Calculated properties

When an O atom (bonded to 2 In and 1 Ga; 3.38 Å from the defect) at an O vacancy (charge 0; the missing O was bonded to 1 In, 1 Ga and 1 Zn; nearest metals In at 1.6 Å, Ga at 1.7 Å, Zn at 2.2 Å, Zn at 3.0 Å and Ga at 3.6 Å) in a-InGaZnO4 is calculated with LAK on r2SCAN geometries (remark: such values missed their lab check; a learned potential made the glass), the quadrupole coupling C_Q of ¹⁷O is 5.52 MHz.